First-principles data

At the r²SCAN level, Mg4Ag3KF12 [Im-3] shows an elastic stiffness C11 of 146 GPa, an elastic stiffness C12 of 62.9 GPa and an elastic stiffness C44 of 42.2 GPa. At the r²SCAN level, Al10Rh2La [Cmcm] shows an elastic stiffness C11 of 225 GPa, an elastic stiffness C12 of 63.5 GPa, an elastic stiffness C13 of 69.5 GPa, an elastic stiffness C22 of 239 GPa, an elastic stiffness C23 of 58.5 GPa and an elastic stiffness C33 of 206 GPa.